Relaxed structures from a DFT study of W at the coincidence interface of Ir(111) with TiN(001)

They can include metastable forms and reference structures, such as a clean host or a free molecule. Learned potentials proposed many of the starting structures, and made any amorphous part.

A periodic cell (Ir95N44Ti44W), relaxed in r2SCAN with the first 38 atoms held:
184
Lattice="-2.7187 9.4178 0 -10.8748 0 0 0.2571 1.3973 22.3014" pbc="T T T"
N -5.937 3.401 18.472
N -7.629 5.966 18.516
N -6.96 10.257 18.512
N -11.836 6.86 18.606
N -2.69 9.404 18.612
N -8.371 1.734 18.723
N -9.361 8.602 18.7
Ti -6.284 1.342 18.767
Ti -10.405 1.964 18.813
N -1.811 2.458 18.809
Ti -3.92 2.897 18.772
Ti -7.946 3.894 18.773
N -10.057 4.355 18.791
Ti -1.383 4.905 18.84
N -3.48 5.051 18.765
Ti -5.589 5.459 18.767
Ti -9.641 6.406 18.839
Ti -3.129 7.415 18.84
N -5.197 7.61 18.753
Ti -7.311 8.134 18.844
Ti -11.398 8.884 18.81
Ti -4.929 9.83 18.854
Ir -3.888 4.589 20.838
Ir -7.953 2.192 20.867
Ir -2.466 2.212 20.887
Ir -9.377 4.56 20.905
Ir -5.247 6.966 20.889
Ir -9.305 9.245 20.907
Ir -5.199 2.216 21.119
Ir -6.604 4.586 21.119
Ir -7.972 6.931 21.127
Ir -6.56 9.273 21.144
Ir -10.712 6.916 21.18
Ir -2.5 6.92 21.243
Ir -12.048 9.262 21.243
Ir -3.856 9.263 21.194
Ir -10.679 2.202 21.27
Ir -1.155 4.558 21.277
Ir -9.617 9.407 0.929
Ir -8.263 2.348 0.953
Ir -5.507 2.378 0.982
Ir -2.81 2.356 1.043
Ir -9.615 4.707 1.037
Ir -6.863 4.722 0.994
Ir -4.176 4.724 1.01
Ir -8.246 7.066 1.02
Ir -5.515 7.09 1.041
Ir -6.871 9.459 1.005
Ir -10.938 2.373 1.128
Ir -1.424 4.705 1.143
Ir -10.95 7.083 1.09
Ir -2.784 7.054 1.133
Ir -12.302 9.441 1.105
Ir -4.16 9.423 1.089
Ir -6.88 1.571 3.21
Ir -4.183 1.574 3.237
Ir -8.225 3.912 3.201
Ir -5.534 3.927 3.218
Ir -6.889 6.286 3.224
Ir -8.245 8.641 3.211
Ir -5.528 8.647 3.233
Ir -9.569 1.583 3.297
Ir -1.439 1.573 3.267
Ir -10.92 3.938 3.316
Ir -2.818 3.921 3.262
Ir -12.286 6.286 3.301
Ir -9.577 6.292 3.27
Ir -4.184 6.277 3.259
Ir -2.785 8.638 3.277
Ir -10.943 8.656 3.262
Ir -2.809 0.783 5.435
Ir -2.792 5.497 5.444
Ir -4.161 7.846 5.432
Ir -10.938 0.789 5.473
Ir -8.221 0.794 5.531
Ir -5.546 0.794 5.463
Ir -6.895 3.139 5.485
Ir -4.179 3.139 5.454
Ir -1.428 3.15 5.46
Ir -9.574 3.152 5.533
Ir -10.932 5.51 5.523
Ir -8.245 5.508 5.52
Ir -5.545 5.497 5.451
Ir -12.287 7.863 5.502
Ir -9.581 7.851 5.534
Ir -6.915 7.855 5.462
Ir -2.789 2.366 7.623
Ir -4.16 4.719 7.613
Ir -5.546 7.085 7.61
Ir -2.801 7.06 7.632
Ir -6.905 9.429 7.627
Ir -4.164 9.405 7.614
Ir -10.965 2.338 7.659
Ir -5.517 2.342 7.683
Ir -6.877 4.711 7.688
Ir -1.437 4.712 7.651
Ir -12.303 9.421 7.71
Ir -8.216 2.388 7.82
Ir -9.547 4.733 7.819
W -8.257 7.041 7.796
Ir -10.928 7.075 7.8
Ir -9.583 9.409 7.776
Ir -4.125 1.555 9.84
Ir -1.429 1.556 9.835
Ir -5.464 3.922 9.842
Ir -2.781 3.925 9.837
Ir -4.17 6.27 9.817
Ir -5.551 8.611 9.821
Ir -2.863 8.622 9.848
Ir -9.641 1.537 9.899
Ir -11.015 3.884 9.874
Ir -6.831 6.265 9.887
Ir -1.521 6.252 9.871
Ir -8.213 8.63 9.931
Ir -9.638 6.272 10.148
Ir -6.812 1.539 10.177
Ir -11.039 8.633 10.194
Ir -8.247 3.891 10.257
Ti -1.739 2.676 12.132
Ti -3.435 5.128 12.107
Ti -5.125 7.575 12.135
N -6.334 1.289 12.316
Ti -8.472 1.729 12.273
Ti -5.859 3.344 12.272
Ti -10.195 4.262 12.286
Ti -7.656 5.999 12.303
Ti -11.916 6.872 12.297
Ti -9.383 8.544 12.309
N -11.474 8.957 12.332
Ti -2.792 9.554 12.261
Ti -6.799 10.116 12.276
N -8.049 3.852 12.372
N -9.748 6.4 12.361
N -5.521 5.544 12.541
N -7.247 8.076 12.503
N -4.801 9.831 12.539
N -10.56 2.201 12.567
N -3.816 3.006 12.555
N -1.38 4.708 12.599
N -3.087 7.227 12.568
Ti -6.312 1.269 14.438
N -8.41 1.707 14.449
N -5.925 3.408 14.428
N -7.653 5.97 14.444
N -9.388 8.552 14.439
N -6.907 10.254 14.434
Ti -10.528 2.128 14.539
Ti -3.764 2.954 14.47
Ti -8.062 3.856 14.454
N -10.136 4.29 14.524
Ti -1.359 4.74 14.538
Ti -5.525 5.514 14.466
Ti -9.762 6.417 14.488
N -11.861 6.845 14.473
Ti -3.092 7.305 14.495
N -5.171 7.683 14.539
Ti -7.267 8.11 14.469
Ti -11.501 8.973 14.477
N -2.711 9.414 14.467
Ti -4.801 9.837 14.5
N -1.735 2.555 14.588
N -3.45 5.115 14.587
Ti -5.927 3.379 16.538
N -6.309 1.275 16.57
Ti -8.393 1.697 16.58
N -3.82 2.978 16.634
N -8.037 3.836 16.578
N -5.538 5.551 16.628
Ti -7.663 6.028 16.573
N -9.745 6.424 16.616
Ti -11.827 6.878 16.611
N -7.279 8.114 16.63
Ti -9.372 8.589 16.558
N -11.47 8.989 16.611
Ti -2.73 9.408 16.623
Ti -6.914 10.204 16.574
N -10.508 2.147 16.701
Ti -1.723 2.562 16.745
Ti -10.134 4.258 16.683
N -1.347 4.684 16.722
Ti -3.449 5.135 16.688
N -3.094 7.257 16.68
Ti -5.186 7.667 16.656
N -4.821 9.812 16.67

A periodic cell (Ir95N44Ti44W), relaxed in r2SCAN with the first 38 atoms held:
184
Lattice="-2.7187 9.4178 0 -10.8748 0 0 0.2571 1.3973 22.3014" pbc="T T T"
N -5.937 3.401 18.472
N -7.629 5.966 18.516
N -6.96 10.257 18.512
N -11.836 6.86 18.606
N -2.69 9.404 18.612
N -8.371 1.734 18.723
N -9.361 8.602 18.7
Ti -6.284 1.342 18.767
Ti -10.405 1.964 18.813
N -1.811 2.458 18.809
Ti -3.92 2.897 18.772
Ti -7.946 3.894 18.773
N -10.057 4.355 18.791
Ti -1.383 4.905 18.84
N -3.48 5.051 18.765
Ti -5.589 5.459 18.767
Ti -9.641 6.406 18.839
Ti -3.129 7.415 18.84
N -5.197 7.61 18.753
Ti -7.311 8.134 18.844
Ti -11.398 8.884 18.81
Ti -4.929 9.83 18.854
Ir -3.888 4.589 20.838
Ir -7.953 2.192 20.867
Ir -2.466 2.212 20.887
Ir -9.377 4.56 20.905
Ir -5.247 6.966 20.889
Ir -9.305 9.245 20.907
Ir -5.199 2.216 21.119
Ir -6.604 4.586 21.119
Ir -7.972 6.931 21.127
Ir -6.56 9.273 21.144
Ir -10.712 6.916 21.18
Ir -2.5 6.92 21.243
Ir -12.048 9.262 21.243
Ir -3.856 9.263 21.194
Ir -10.679 2.202 21.27
Ir -1.155 4.558 21.277
Ir -8.275 2.347 0.946
Ir -9.627 9.409 0.932
Ir -5.518 2.377 0.982
Ir -2.818 2.354 1.038
Ir -9.626 4.707 1.035
Ir -6.874 4.722 0.995
Ir -4.185 4.724 1.012
Ir -8.258 7.068 1.012
Ir -5.523 7.092 1.041
Ir -6.877 9.459 1.007
Ir -10.946 2.371 1.132
Ir -1.429 4.706 1.14
Ir -10.961 7.088 1.093
Ir -2.795 7.057 1.132
Ir -12.314 9.445 1.11
Ir -4.167 9.427 1.09
Ir -6.899 1.576 3.208
Ir -4.193 1.581 3.236
Ir -8.231 3.934 3.195
Ir -5.548 3.924 3.216
Ir -2.845 3.93 3.239
Ir -6.9 6.288 3.216
Ir -8.26 8.645 3.202
Ir -9.586 1.59 3.303
Ir -1.452 1.576 3.27
Ir -10.936 3.933 3.318
Ir -12.303 6.28 3.303
Ir -9.597 6.291 3.268
Ir -4.195 6.277 3.26
Ir -5.551 8.643 3.251
Ir -2.801 8.625 3.266
Ir -10.954 8.653 3.282
Ir -2.824 0.789 5.432
Ir -4.185 3.143 5.449
Ir -5.561 5.488 5.447
Ir -2.808 5.495 5.448
Ir -4.172 7.851 5.435
Ir -8.241 0.795 5.526
Ir -5.568 0.802 5.463
Ir -0.076 0.815 5.493
Ir -6.918 3.143 5.47
Ir -1.433 3.143 5.482
Ir -10.955 5.512 5.532
Ir -8.265 5.491 5.491
Ir -12.318 7.861 5.507
Ir -9.618 7.856 5.515
Ir -6.921 7.859 5.452
Ir -9.605 3.148 5.556
Ir -2.808 2.343 7.621
Ir -4.178 4.716 7.615
Ir -5.564 7.056 7.608
Ir -2.834 7.085 7.639
Ir -6.915 9.446 7.614
Ir -4.177 9.422 7.616
W -10.976 2.361 7.727
Ir -5.555 2.373 7.671
Ir -6.911 4.703 7.683
Ir -1.453 4.697 7.66
Ir -8.255 7.077 7.706
Ir -12.343 9.441 7.709
Ir -8.239 2.371 7.835
Ir -9.6 4.715 7.822
Ir -10.951 7.06 7.808
Ir -9.623 9.42 7.778
Ir -4.177 1.543 9.824
Ir -5.509 3.925 9.843
Ir -2.814 3.912 9.841
Ir -4.208 6.278 9.815
Ir -5.588 8.612 9.8
Ir -9.672 1.52 9.915
Ir -1.47 1.556 9.859
Ir -11.061 3.901 9.901
Ir -6.886 6.274 9.86
Ir -1.562 6.261 9.867
Ir -8.245 8.625 9.907
Ir -2.904 8.631 9.87
Ir -6.855 1.531 10.183
Ir -9.671 6.261 10.24
Ir -11.067 8.623 10.168
Ir -8.289 3.871 10.259
Ti -3.427 5.136 12.105
Ti -5.116 7.575 12.109
Ti -1.714 2.691 12.184
Ti -6.793 10.101 12.243
N -6.323 1.289 12.325
Ti -8.456 1.736 12.332
Ti -5.839 3.334 12.276
Ti -10.168 4.249 12.323
Ti -7.62 5.987 12.284
Ti -11.905 6.864 12.298
Ti -9.371 8.563 12.262
N -11.465 8.957 12.331
Ti -2.777 9.544 12.283
N -8.033 3.854 12.375
N -9.735 6.405 12.375
N -7.22 8.062 12.515
N -4.795 9.827 12.53
N -10.538 2.194 12.564
N -3.804 3.011 12.553
N -1.361 4.716 12.591
N -5.502 5.541 12.555
N -3.075 7.223 12.574
Ti -6.293 1.26 14.442
N -5.916 3.405 14.432
N -7.64 5.967 14.446
N -9.377 8.552 14.434
N -6.899 10.25 14.432
N -8.399 1.704 14.454
Ti -10.523 2.12 14.548
Ti -3.76 2.951 14.469
Ti -8.045 3.863 14.462
N -10.126 4.288 14.524
Ti -1.351 4.74 14.545
Ti -5.51 5.514 14.47
Ti -9.752 6.422 14.469
N -11.852 6.845 14.473
Ti -3.086 7.306 14.496
N -5.162 7.682 14.548
Ti -7.256 8.106 14.462
Ti -11.486 8.964 14.479
N -2.706 9.413 14.471
Ti -4.799 9.835 14.493
N -1.726 2.555 14.574
N -3.439 5.114 14.59
Ti -5.919 3.377 16.539
N -6.302 1.273 16.571
Ti -8.387 1.697 16.573
N -3.815 2.977 16.634
N -8.031 3.837 16.581
N -5.534 5.552 16.632
Ti -7.657 6.028 16.577
N -9.739 6.427 16.608
Ti -11.822 6.876 16.612
N -7.275 8.113 16.631
Ti -9.368 8.588 16.567
N -11.463 8.988 16.613
Ti -2.725 9.406 16.621
Ti -6.907 10.202 16.578
N -10.504 2.147 16.7
Ti -1.72 2.561 16.742
Ti -10.128 4.257 16.68
N -1.343 4.685 16.72
Ti -3.443 5.134 16.69
N -3.089 7.257 16.681
Ti -5.18 7.668 16.662
N -4.817 9.811 16.668

A periodic cell (Ir95N44Ti44W), relaxed in r2SCAN with the first 38 atoms held:
184
Lattice="-2.7187 9.4178 0 -10.8748 0 0 0.2571 1.3973 22.3014" pbc="T T T"
N -5.937 3.401 18.472
N -7.629 5.966 18.516
N -6.96 10.257 18.512
N -11.836 6.86 18.606
N -2.69 9.404 18.612
N -8.371 1.734 18.723
N -9.361 8.602 18.7
Ti -6.284 1.342 18.767
Ti -10.405 1.964 18.813
N -1.811 2.458 18.809
Ti -3.92 2.897 18.772
Ti -7.946 3.894 18.773
N -10.057 4.355 18.791
Ti -1.383 4.905 18.84
N -3.48 5.051 18.765
Ti -5.589 5.459 18.767
Ti -9.641 6.406 18.839
Ti -3.129 7.415 18.84
N -5.197 7.61 18.753
Ti -7.311 8.134 18.844
Ti -11.398 8.884 18.81
Ti -4.929 9.83 18.854
Ir -3.888 4.589 20.838
Ir -7.953 2.192 20.867
Ir -2.466 2.212 20.887
Ir -9.377 4.56 20.905
Ir -5.247 6.966 20.889
Ir -9.305 9.245 20.907
Ir -5.199 2.216 21.119
Ir -6.604 4.586 21.119
Ir -7.972 6.931 21.127
Ir -6.56 9.273 21.144
Ir -10.712 6.916 21.18
Ir -2.5 6.92 21.243
Ir -12.048 9.262 21.243
Ir -3.856 9.263 21.194
Ir -10.679 2.202 21.27
Ir -1.155 4.558 21.277
Ir -9.617 9.414 0.936
Ir -8.268 2.353 0.95
Ir -5.512 2.382 0.984
Ir -2.815 2.361 1.041
Ir -9.617 4.711 1.043
Ir -6.87 4.723 0.995
Ir -4.179 4.728 1.011
Ir -8.252 7.07 1.012
Ir -5.518 7.096 1.04
Ir -6.873 9.464 1.008
Ir -10.941 2.376 1.125
Ir -1.429 4.706 1.141
Ir -10.951 7.09 1.088
Ir -2.787 7.059 1.129
Ir -12.306 9.447 1.105
Ir -4.163 9.43 1.091
Ir -6.886 1.582 3.214
Ir -4.187 1.582 3.237
Ir -8.234 3.934 3.229
Ir -5.54 3.933 3.22
Ir -6.883 6.298 3.202
Ir -8.249 8.648 3.211
Ir -9.571 1.578 3.278
Ir -1.443 1.582 3.267
Ir -10.925 3.945 3.317
Ir -2.822 3.929 3.264
Ir -12.305 6.299 3.281
Ir -9.587 6.295 3.271
Ir -4.185 6.282 3.257
Ir -10.939 8.65 3.279
Ir -5.542 8.646 3.251
Ir -2.791 8.647 3.278
Ir -2.807 0.796 5.434
Ir -2.792 5.505 5.442
Ir -4.162 7.846 5.432
Ir -10.942 0.807 5.473
Ir -8.23 0.801 5.532
Ir -5.555 0.807 5.474
Ir -9.581 3.167 5.536
Ir -6.901 3.152 5.488
Ir -4.185 3.155 5.453
Ir -1.44 3.158 5.458
Ir -10.932 5.512 5.54
Ir -8.259 5.497 5.511
Ir -5.557 5.504 5.452
Ir -12.297 7.873 5.506
Ir -9.601 7.863 5.513
Ir -6.916 7.865 5.46
Ir -2.802 2.361 7.621
Ir -4.162 4.726 7.615
Ir -1.439 4.716 7.649
Ir -5.541 7.089 7.609
Ir -2.804 7.071 7.633
Ir -4.178 9.4 7.614
Ir -6.887 9.479 7.623
Ir -10.95 2.385 7.664
Ir -5.542 2.381 7.688
Ir -6.911 4.718 7.705
Ir -8.271 7.052 7.736
Ir -12.326 9.456 7.713
Ir -8.234 2.391 7.823
W -9.579 4.728 7.841
Ir -10.946 7.071 7.797
Ir -9.588 9.404 7.776
Ir -4.141 1.568 9.834
Ir -1.443 1.575 9.842
Ir -2.795 3.927 9.835
Ir -4.183 6.282 9.814
Ir -5.56 8.631 9.811
Ir -2.873 8.64 9.849
Ir -9.661 1.549 9.925
Ir -11.023 3.908 9.889
Ir -5.477 3.945 9.858
Ir -6.843 6.297 9.878
Ir -1.534 6.259 9.874
Ir -8.216 8.641 9.92
Ir -6.82 1.547 10.181
Ir -8.227 3.891 10.171
Ir -9.635 6.302 10.157
Ir -11.047 8.647 10.184
Ti -1.744 2.661 12.15
Ti -3.429 5.128 12.104
Ti -5.128 7.565 12.12
N -6.33 1.292 12.318
Ti -8.462 1.742 12.28
Ti -5.846 3.342 12.288
Ti -10.175 4.261 12.289
Ti -7.629 5.98 12.289
Ti -11.898 6.862 12.288
Ti -9.364 8.551 12.286
N -11.464 8.948 12.331
Ti -2.787 9.547 12.266
Ti -6.805 10.097 12.251
N -8.05 3.854 12.362
N -9.738 6.393 12.359
N -7.228 8.06 12.515
N -4.798 9.822 12.539
N -10.555 2.198 12.562
N -3.809 3.002 12.556
N -1.368 4.7 12.593
N -5.504 5.533 12.558
N -3.081 7.223 12.569
Ti -6.307 1.264 14.438
N -8.406 1.703 14.448
N -5.921 3.402 14.43
N -7.647 5.963 14.444
N -9.381 8.548 14.433
N -6.904 10.247 14.433
Ti -10.523 2.122 14.538
Ti -3.762 2.946 14.472
Ti -8.059 3.857 14.468
N -10.132 4.286 14.523
Ti -1.353 4.733 14.537
Ti -5.516 5.51 14.473
Ti -9.757 6.41 14.48
N -11.856 6.84 14.472
Ti -3.084 7.3 14.489
N -5.165 7.678 14.548
Ti -7.263 8.103 14.466
Ti -11.49 8.969 14.471
N -2.707 9.41 14.465
Ti -4.8 9.83 14.497
N -1.731 2.549 14.583
N -3.442 5.11 14.589
Ti -5.924 3.376 16.538
N -6.306 1.272 16.57
Ti -8.39 1.697 16.575
N -3.817 2.975 16.634
N -8.035 3.835 16.585
N -5.535 5.549 16.632
Ti -7.662 6.025 16.574
N -9.742 6.423 16.613
Ti -11.823 6.875 16.611
N -7.277 8.111 16.631
Ti -9.372 8.586 16.561
N -11.467 8.986 16.609
Ti -2.723 9.403 16.62
Ti -6.911 10.199 16.577
N -10.506 2.145 16.699
Ti -1.721 2.559 16.744
Ti -10.131 4.256 16.68
N -1.345 4.682 16.72
Ti -3.444 5.133 16.688
N -3.09 7.255 16.68
Ti -5.182 7.666 16.659
N -4.819 9.809 16.67

A slab (Ir95N44Ti44W), relaxed in r2SCAN with the first 38 atoms held:
184
Lattice="-2.7187 9.4178 0 -10.8748 0 0 0 0 32.82" pbc="T T F"
N -5.937 3.401 12.62
N -4.242 0.839 12.66
N -7.629 5.966 12.664
N -11.836 6.86 12.755
N -9.361 8.602 12.848
N -13.565 9.404 12.761
Ti -6.284 1.342 12.916
N -8.371 1.734 12.872
Ti -3.92 2.897 12.92
Ti -7.946 3.894 12.921
N -10.057 4.355 12.94
N -3.48 5.051 12.913
Ti -5.589 5.459 12.915
N -5.197 7.61 12.901
Ti -2.211 0.412 13.002
Ti -10.405 1.964 12.961
N -1.811 2.458 12.957
Ti -12.258 4.905 12.988
Ti -9.641 6.406 12.987
Ti -3.129 7.415 12.988
Ti -7.311 8.134 12.992
Ti -11.398 8.884 12.959
Ir -7.953 2.192 15.015
Ir -2.466 2.212 15.036
Ir -3.888 4.589 14.987
Ir -5.247 6.966 15.037
Ir -9.377 4.56 15.053
Ir -9.305 9.245 15.056
Ir -5.199 2.216 15.267
Ir -6.604 4.586 15.267
Ir -10.712 6.916 15.329
Ir -7.972 6.931 15.275
Ir -6.56 9.273 15.293
Ir -3.856 9.263 15.343
Ir -10.679 2.202 15.418
Ir -12.03 4.558 15.425
Ir -2.5 6.92 15.391
Ir -12.048 9.262 15.391
N -2.09 0.412 6.529
N -6.299 1.269 6.5
N -10.505 2.129 6.548
N -3.813 2.979 6.517
N -8.037 3.837 6.511
N -5.55 5.545 6.508
N -9.763 6.401 6.522
N -3.082 7.256 6.536
N -7.283 8.114 6.505
N -11.492 8.975 6.526
Ti -5.924 3.409 6.641
N -12.226 4.688 6.552
Ti -7.665 5.968 6.649
Ti -4.184 0.843 6.651
Ti -8.409 1.701 6.685
Ti -1.716 2.556 6.71
Ti -10.14 4.262 6.706
Ti -3.442 5.112 6.698
Ti -11.862 6.828 6.687
Ti -5.178 7.678 6.682
Ti -9.39 8.548 6.67
Ti -2.715 9.405 6.688
N -4.195 0.837 8.609
Ti -6.302 1.261 8.637
N -5.925 3.407 8.591
Ti -8.032 3.839 8.649
Ti -5.548 5.552 8.646
N -7.655 5.975 8.609
N -11.858 6.833 8.648
Ti -7.283 8.114 8.639
N -9.385 8.542 8.643
N -2.713 9.4 8.65
Ti -2.096 0.404 8.668
N -8.402 1.695 8.657
Ti -10.505 2.125 8.704
N -1.722 2.549 8.703
Ti -3.818 2.976 8.653
N -10.133 4.266 8.692
Ti -1.354 4.688 8.707
N -3.449 5.12 8.68
Ti -9.755 6.411 8.661
Ti -3.086 7.261 8.681
N -5.184 7.689 8.662
Ti -11.486 8.972 8.672
Ti -4.191 0.822 10.708
Ti -8.39 1.709 10.73
Ti -5.924 3.408 10.675
Ti -7.66 5.99 10.71
Ti -11.845 6.847 10.744
Ti -5.195 7.663 10.75
Ti -9.369 8.561 10.718
Ti -2.727 9.396 10.748
N -2.102 0.397 10.813
N -6.309 1.265 10.755
N -10.503 2.131 10.846
Ti -1.732 2.542 10.839
N -3.817 2.975 10.777
N -8.038 3.835 10.77
Ti -10.127 4.276 10.81
Ti -3.451 5.103 10.775
N -5.544 5.545 10.768
N -9.748 6.415 10.799
N -3.093 7.259 10.819
N -7.283 8.113 10.781
N -11.471 8.978 10.798
N -12.224 4.687 10.858
Ir -6.644 1.393 17.394
Ir -8.015 3.75 17.395
Ir -5.256 3.782 17.434
Ir -3.897 1.443 17.457
Ir -1.194 1.41 17.539
Ir -2.565 3.762 17.489
Ir -9.366 6.106 17.488
Ir -6.613 6.12 17.453
Ir -3.926 6.132 17.466
Ir -10.705 8.487 17.532
Ir -7.992 8.467 17.468
Ir -5.261 8.495 17.498
Ir -9.338 1.422 17.554
Ir -10.689 3.766 17.574
Ir -12.056 6.11 17.589
Ir -2.541 8.46 17.58
Ir -10.698 0.632 19.73
Ir -7.967 0.635 19.717
Ir -5.27 0.634 19.662
Ir -2.566 0.634 19.711
Ir -9.333 2.993 19.725
Ir -6.625 2.977 19.657
Ir -3.914 2.993 19.678
Ir -1.198 2.98 19.719
Ir -7.977 5.33 19.671
Ir -5.275 5.332 19.682
Ir -2.568 5.332 19.718
Ir -12.05 7.694 19.743
Ir -9.335 7.679 19.686
Ir -6.63 7.697 19.679
Ir -3.926 7.688 19.717
Ir -10.688 5.336 19.756
Ir -10.701 2.205 21.944
Ir -7.967 2.197 21.94
Ir -5.284 2.197 21.928
Ir -2.555 2.199 21.928
Ir -6.626 4.545 21.926
Ir -12.067 4.551 21.944
Ir -9.335 4.557 21.95
Ir -3.918 4.553 21.931
Ir -7.985 6.902 21.941
Ir -5.277 6.907 21.926
Ir -2.546 6.904 21.938
Ir -12.059 9.269 21.939
Ir -9.337 9.271 21.934
Ir -6.636 9.267 21.924
Ir -3.91 9.263 21.934
Ir -10.699 6.911 21.953
Ir -9.32 1.408 24.142
Ir -3.937 1.422 24.133
Ir -1.194 1.417 24.127
Ir -7.973 3.745 24.149
Ir -5.283 3.742 24.141
Ir -10.699 3.765 24.148
Ir -2.562 3.763 24.142
Ir -12.078 6.099 24.144
Ir -6.616 6.089 24.132
Ir -3.902 6.141 24.138
Ir -10.689 8.497 24.143
Ir -7.999 8.494 24.138
Ir -5.281 8.48 24.133
Ir -2.545 8.482 24.132
W -6.627 1.408 24.221
Ir -9.355 6.147 24.153
Ir -10.723 0.627 26.301
Ir -7.97 0.635 26.338
Ir -5.288 0.63 26.333
Ir -2.542 0.626 26.3
Ir -9.342 2.978 26.324
Ir -6.631 2.959 26.34
Ir -3.917 2.974 26.323
Ir -1.194 2.974 26.303
Ir -10.706 5.339 26.306
Ir -5.265 5.343 26.304
Ir -2.558 5.334 26.309
Ir -7.99 5.351 26.306
Ir -12.076 7.681 26.3
Ir -9.346 7.695 26.331
Ir -6.624 7.67 26.296
Ir -3.913 7.702 26.304

A slab (Ir96N44Ti44W), relaxed in r2SCAN with the first 38 atoms held:
185
Lattice="-2.7187 9.4178 0 -10.8748 0 0 0 0 32.82" pbc="T T F"
N -5.937 3.401 12.62
N -4.242 0.839 12.66
N -7.629 5.966 12.664
N -11.836 6.86 12.755
N -9.361 8.602 12.848
N -13.565 9.404 12.761
Ti -6.284 1.342 12.916
N -8.371 1.734 12.872
Ti -3.92 2.897 12.92
Ti -7.946 3.894 12.921
N -10.057 4.355 12.94
N -3.48 5.051 12.913
Ti -5.589 5.459 12.915
N -5.197 7.61 12.901
Ti -2.211 0.412 13.002
Ti -10.405 1.964 12.961
N -1.811 2.458 12.957
Ti -12.258 4.905 12.988
Ti -9.641 6.406 12.987
Ti -3.129 7.415 12.988
Ti -7.311 8.134 12.992
Ti -11.398 8.884 12.959
Ir -7.953 2.192 15.015
Ir -2.466 2.212 15.036
Ir -3.888 4.589 14.987
Ir -5.247 6.966 15.037
Ir -9.377 4.56 15.053
Ir -9.305 9.245 15.056
Ir -5.199 2.216 15.267
Ir -6.604 4.586 15.267
Ir -10.712 6.916 15.329
Ir -7.972 6.931 15.275
Ir -6.56 9.273 15.293
Ir -3.856 9.263 15.343
Ir -10.679 2.202 15.418
Ir -12.03 4.558 15.425
Ir -2.5 6.92 15.391
Ir -12.048 9.262 15.391
W -2.088 0.403 4.853
N -6.292 1.274 6.496
N -3.849 3.031 6.55
N -8.035 3.841 6.513
N -5.548 5.558 6.51
N -9.761 6.403 6.528
N -7.328 8.078 6.539
N -11.492 8.975 6.521
Ti -4.236 0.89 6.56
N -10.463 2.165 6.582
Ti -1.704 2.59 6.61
Ti -5.926 3.433 6.65
N -12.218 4.68 6.552
N -3.042 7.206 6.566
Ti -5.171 7.64 6.588
Ti -13.539 9.373 6.593
N -2.091 0.415 6.697
Ti -8.401 1.734 6.689
Ti -10.12 4.269 6.715
Ti -3.439 5.116 6.711
Ti -7.677 5.971 6.659
Ti -11.857 6.809 6.697
Ti -9.393 8.52 6.675
Ti -2.091 0.416 8.622
N -4.203 0.847 8.606
Ti -6.305 1.266 8.635
N -5.924 3.412 8.598
N -7.654 5.981 8.615
Ti -7.265 8.138 8.625
N -9.38 8.543 8.645
N -13.577 9.398 8.644
N -8.402 1.699 8.66
Ti -10.512 2.106 8.695
N -1.718 2.556 8.696
Ti -3.807 2.954 8.653
Ti -8.029 3.839 8.659
N -10.128 4.265 8.697
Ti -1.351 4.678 8.712
N -3.447 5.121 8.686
Ti -5.548 5.556 8.652
Ti -9.753 6.416 8.674
N -11.855 6.831 8.654
Ti -3.09 7.288 8.684
N -5.18 7.684 8.657
Ti -11.482 8.977 8.67
Ti -4.196 0.819 10.724
Ti -8.388 1.715 10.73
Ti -5.92 3.409 10.675
Ti -7.655 5.991 10.711
Ti -11.844 6.848 10.743
Ti -9.368 8.561 10.719
N -2.099 0.398 10.805
N -6.3 1.264 10.753
N -10.505 2.134 10.846
N -3.814 2.977 10.777
N -8.037 3.837 10.776
Ti -10.124 4.282 10.811
Ti -3.451 5.111 10.773
N -5.542 5.556 10.768
N -9.745 6.419 10.805
N -3.092 7.261 10.821
Ti -5.192 7.663 10.776
N -7.278 8.116 10.779
N -11.476 8.985 10.794
Ti -2.717 9.389 10.768
Ti -1.725 2.553 10.87
N -12.222 4.68 10.858
Ir -6.644 1.391 17.388
Ir -8.014 3.748 17.4
Ir -5.254 3.78 17.437
Ir -3.896 1.443 17.459
Ir -1.193 1.41 17.539
Ir -2.562 3.76 17.489
Ir -9.365 6.103 17.483
Ir -6.612 6.12 17.452
Ir -3.925 6.129 17.463
Ir -10.703 8.484 17.534
Ir -7.992 8.465 17.469
Ir -5.259 8.493 17.497
Ir -9.337 1.423 17.554
Ir -10.691 3.767 17.575
Ir -12.054 6.107 17.589
Ir -2.54 8.459 17.579
Ir -10.7 0.629 19.728
Ir -7.969 0.632 19.714
Ir -5.267 0.632 19.657
Ir -2.562 0.631 19.709
Ir -9.324 2.984 19.737
Ir -6.624 2.979 19.653
Ir -3.921 2.985 19.694
Ir -1.198 2.981 19.718
Ir -10.685 5.336 19.75
Ir -7.976 5.331 19.666
Ir -5.273 5.333 19.681
Ir -2.567 5.332 19.715
Ir -12.05 7.69 19.743
Ir -9.332 7.691 19.702
Ir -6.627 7.693 19.676
Ir -3.925 7.686 19.716
Ir -10.703 2.204 21.94
Ir -7.975 2.2 21.933
Ir -5.27 2.201 21.923
Ir -2.552 2.198 21.925
Ir -6.622 4.548 21.927
Ir -12.065 4.556 21.942
Ir -9.334 4.554 21.94
Ir -3.913 4.552 21.927
Ir -10.696 6.909 21.948
Ir -7.981 6.9 21.931
Ir -5.273 6.906 21.921
Ir -2.547 6.903 21.937
Ir -12.059 9.267 21.941
Ir -9.335 9.261 21.927
Ir -6.631 9.264 21.922
Ir -3.907 9.259 21.93
Ir -9.341 1.413 24.144
Ir -6.623 1.41 24.139
Ir -3.912 1.411 24.134
Ir -1.192 1.413 24.134
Ir -10.703 3.767 24.143
Ir -7.98 3.765 24.147
Ir -5.269 3.763 24.143
Ir -2.554 3.766 24.14
Ir -12.065 6.122 24.147
Ir -9.34 6.12 24.149
Ir -6.626 6.117 24.136
Ir -3.913 6.12 24.139
Ir -10.699 8.478 24.145
Ir -7.985 8.473 24.136
Ir -5.273 8.474 24.133
Ir -2.55 8.476 24.135
Ir -10.708 0.627 26.307
Ir -7.984 0.627 26.315
Ir -5.268 0.62 26.312
Ir -2.55 0.627 26.306
Ir -9.345 2.981 26.315
Ir -6.627 2.976 26.318
Ir -3.911 2.977 26.31
Ir -1.192 2.981 26.309
Ir -10.706 5.335 26.312
Ir -7.985 5.333 26.317
Ir -5.269 5.331 26.311
Ir -2.55 5.337 26.311
Ir -12.067 7.691 26.309
Ir -9.342 7.69 26.316
Ir -6.628 7.684 26.309
Ir -3.911 7.692 26.306
